Simulation summary

Q: What does optB88-vdW//rev-vdW-DF2 give for Al(CH3)3* splitting into Al(CH3)2* and CH3* on the (110) facet of D0₂₃-ZrAl3, Al-terminated (remark: this method puts whole depositions too far uphill)?
A: The reaction energy at infinite separation of the adsorbed species is 0.02 eV.

Q: What does rev-vdW-DF2 give for the reaction Rh(cod)(Cp)* + H* → Rh(cod)* + CpH* on Rh(100) (cod: 1,5-cyclooctadiene) (remark: this method puts whole depositions too far uphill)?
A: The reaction energy at infinite separation of the adsorbed species is -1.80 eV.

Task: estimate the rev-vdW-DF2 result for the reaction NiCl2* + H* → NiCl* + HCl* on Ni/Si-terminated NiSi(111) precovered with 2.6 H per nm² (supercell area of 1.16 nm²) (remark: this method puts whole depositions too far uphill; the layer rearranges into a higher form than its reference, and a lower one may exist; it may split as it lands).
Answer: reaction energy at infinite separation of the adsorbed species 0.98 eV

Task: estimate the r2SCAN+rVV10//rev-vdW-DF2 result for the reaction CH2CCHCCH* → CH2CCHCC* + H* on Al-terminated NiAl(100) (remark: not checked against measurements).
Answer: reaction energy at infinite separation of the adsorbed species 0.37 eV

Task: estimate the RPBE//rev-vdW-DF2 result for the reaction CH3* → CH2* + H* on Al/Ru-terminated RuAl(110) (remark: not checked against measurements).
Answer: reaction energy at infinite separation of the adsorbed species -0.24 eV

Q: What does optB88-vdW//rev-vdW-DF2 give for CH3CH2I* → C2H5* + I* on Ru(0001) with 1.9 nm⁻² of preadsorbed 1,3-cyclohexadiene (1.59 nm² cell, chd: 1,3-cyclohexadiene) (remark: not checked against measurements)?
A: The reaction energy at infinite separation of the adsorbed species is -1.42 eV.

Q: What does optB88-vdW//rev-vdW-DF2 give for the reaction SiH2I2* → SiH2I* + I* on Si-terminated CoSi2(111) precovered with 1.3 iPr-amd per nm² (1.49 nm² cell, iPr-amd: N,N'-diisopropylacetamidinate) (remark: not checked against measurements)?
A: The reaction energy at infinite separation of the adsorbed species is -1.15 eV.

Task: estimate the r2SCAN+rVV10 result for the etch step (*Ge)2GeF2 + F(g) → (*Ge)GeF3 + *Ge• (F• breaking the Ge-Ge back bond; once the site has reacted with 1 HF) on H-terminated Ge(100)-(2×1), one H per dimer atom (1.28 nm² supercell) (remark: not checked against measurements; its electronic state is in doubt).
Answer: reaction energy with the separated reactants as the zero of energy -3.20 eV

Task: estimate the RPBE//rev-vdW-DF2 result for the reaction Cu(hfac)* → Cu* + hfac* on Al/Cu-terminated θ-CuAl2(101) (hfac: hexafluoroacetylacetonate) (remark: this method puts whole depositions too far uphill; the surface itself rearranges).
Answer: reaction energy at infinite separation of the adsorbed species 0.24 eV

Task: estimate the optB88-vdW//rev-vdW-DF2 result for OOH(a) → O2(a) + H(a) on the Pt(111) facet (remark: not checked against measurements).
Answer: reaction energy at infinite separation of the adsorbed species 0.07 eV

Task: estimate the optB88-vdW//rev-vdW-DF2 result for the reaction Al(N(CH3)2)3* + CuI* → Al(N(CH3)2)3I* + Cu* on Al/Cu-terminated η2-CuAl(001) (axes b < c < a) (remark: this method puts whole depositions too far uphill).
Answer: reaction energy at infinite separation of the adsorbed species 0.27 eV

Q: What does r2SCAN+rVV10//rev-vdW-DF2 give for the reaction Al(CH3)3* → Al(CH3)2* + CH3* on Al/Sc-terminated Al3Sc(111) precovered with 8.6 CH3 per nm² (supercell area of 1.16 nm²) (remark: this method puts whole depositions too far uphill)?
A: The reaction energy at infinite separation of the adsorbed species is 1.04 eV.

Task: estimate the PBE0-D3(BJ) on r2SCAN+rVV10 geometries result for the reaction Ge-Se + H2S → Ge-SH + H-Se of one molecule with one Ge-Se bond in glassy GeSe2 (single typical site: bond length 2.36 Å, Ge under attack with 4 Se neighbors, departing Se with 2 Ge neighbors and a bond angle of 102°) (remark: the same calculation in r2SCAN+rVV10 missed its lab check on reaction energies; a learned potential made the glass).
Answer: ΔE_rxn (vs. free molecule + empty glass, negative = favourable) 0.38 eV

Task: estimate the RPBE//rev-vdW-DF2 result for the surface reaction Mo(NH3)(CO)4(ads) → Mo(CO)4(ads) + NH3(ads) on Mo/N-terminated β-Mo2N(001) (remark: this method puts whole depositions too far uphill; a bond is so stretched that an adsorbate may be little more than its pieces; a ligand is bound by another atom than usual; the program warned about an electronic state).
Answer: reaction energy at infinite separation of the adsorbed species 0.36 eV

Q: What does rev-vdW-DF2//r2SCAN+rVV10 give for the reaction Ti(NMe2)3* → Ti(NMe2)2* + NMe2* (further dissociation; following Ti(NMe2)4 → Ti(NMe2)3* + NMe2*; the grafted Ti is bonded to four Mo of the surface) on clean molybdenum (110) surface (1.12 nm² supercell) (remark: not checked against measurements)?
A: The reaction energy (negative = exothermic) is 0.38 eV.

Q: What does RPBE//rev-vdW-DF2 give for the reaction SiH3SiH2* → SiH3* + SiH2* on Si-terminated Mo5Si3(110) (remark: not checked against measurements)?
A: The reaction energy at infinite separation of the adsorbed species is -0.70 eV.